Calculated properties

RbYMnTe3 (Cmcm) by r2SCAN with spin–orbit coupling => Mn orbital moment for magnetization along [−0.04 1 0] 0.039 μB, Mn orbital moment for magnetization along [1 0 0] 0.039 μB
BaAl4O7 (Pnma), holes by HSE06 with spin–orbit coupling (remark: The holes are so heavy that they may hop rather than move in bands, which the calculation assumes) => peak τ-scaled power factor σS²/τ at 300 K 8.7 ×10¹⁰ W/(m K² s)
orthorhombic lanthanum iridium antimonide La4Ir2Sb (No. 63) by r²SCAN => energy above the ground-state hull 22 meV per atom, E_coh 5.61 eV per atom, density of states at the Fermi energy 0.78 per eV per atom, γ_band 12.95 mJ/(mol K²), mass density 8.24 g/cc, energy of formation including the spin-orbit interaction -0.935 eV per atom
WMo2Te4Se2 (P3m1), electrons by HSE06 with spin–orbit coupling => (S²σ/τ)_max at T = 300 K subject to abs(S) ≥ 100 μV/K 5.3 ×10¹⁰ W/(m K² s)
hexagonal Mo-Ni compound MoNi5 (No. 189) by r2SCAN with spin–orbit coupling => MAE per unit volume -0.26 MJ/m³, magneto-crystalline anisotropy energy E_MCA -0.036 meV per magnetic atom
hexagonal Ag-Au-Bi compound Ag6AuBi (No. 187) by r²SCAN => electric field gradient V_zz at Au -5.15 ×10²¹ V/m², asymmetry parameter η of the Au EFG tensor 0.00, magnitude of C_Q(Au) 68.1 MHz, highest pure quadrupole resonance frequency of gold 34.1 MHz
monoclinic Ag2ZnSiO4 (No. 7) by r²SCAN => rms displacement u_rms of Si along [100] at T = 298 K 0.093 angstrom, root-mean-square displacement of silicon atoms along b at 298 K 0.096 angstrom, √⟨u_c²⟩ of Si at 298 K 0.091 angstrom, rms displacement u_rms of O along [100] at T = 298 K 0.117 angstrom, root-mean-square displacement of oxygen atoms along b at 298 K 0.123 angstrom, √⟨u_c²⟩ of O at 298 K 0.113 angstrom
rhombohedral Au2GeTe (No. 166), 197Au Mössbauer parameters by r²SCAN => Au quadrupole splitting 0.29 mm/s, electric field gradient V_zz at Au 2.72 ×10²¹ V/m², asymmetry parameter η of the Au EFG tensor 0.00
monoclinic TiSn(PO4)2 (No. 11) by r²SCAN => rms displacement u_rms of Ti along [100] at T = 298 K 0.080 angstrom, root-mean-square displacement of titanium atoms along b at 298 K 0.074 angstrom, √⟨u_c²⟩ of Ti at 298 K 0.081 angstrom, rms displacement u_rms of Sn along [100] at T = 298 K 0.100 angstrom, root-mean-square displacement of tin atoms along b at 298 K 0.085 angstrom, √⟨u_c²⟩ of Sn at 298 K 0.117 angstrom
hexagonal MgCN2 (magnesium carbodiimide) (No. 194), absolute temperature 300 K by r²SCAN => four-phonon share of heat-carrying phonon scattering in per cent 14, tunnelling contribution as a percentage of thermal conductivity 1
tetragonal Sr-Ca-Zn compound SrCa4Zn (No. 123) by r²SCAN => partial DOS of Sr 4d states at E_F per eV and Sr atom 0.45, partial DOS of Ca 3d states at E_F per eV and Ca atom 0.50, partial DOS of Zn 3d states at E_F per eV and Zn atom 0.006
triclinic cesium mercury manganese chloride CsHg2MnCl8 (No. 2) by r2SCAN+U+rVV10 => electric field gradient V_zz at Hg -53.8 ×10²¹ V/m², asymmetry parameter η of the Hg EFG tensor 0.17